Q: What does HSE06 give for hydrogen interstitial (H_i) in amorphous In-Si oxide with In:Si = 5:1 (per-site values, averaged) (remark: a learned potential made the glass; not checked against measurements; some of its traps are shallow in r2SCAN, and may ionise in a larger cell)?
A: The relative energy of OH beside two trapped electrons with respect to the hydride (q = -1) is -0.74 eV.

Task: estimate the r2SCAN result for hydrogen interstitial (H_i) in amorphous Sn-Zn oxide with Sn:Zn = 1:2 (per-site values, averaged) (remark: a learned potential made the glass; not checked against measurements; some of its traps are shallow in r2SCAN, and may ionise in a larger cell).
Answer: relative energy of OH beside two trapped electrons with respect to the hydride (q = -1) -0.60 eV

Q: What does HSE06 give for interstitial H in amorphous In-Ga-Sn-Zn oxide (In:Ga:Sn:Zn = 2:1:1:2) (mean over sites) (remark: a learned potential made the glass; not checked against measurements; some of its traps are shallow in r2SCAN, and may ionise in a larger cell)?
A: The relative energy of OH beside two trapped electrons with respect to the hydride (q = -1) is -0.54 eV.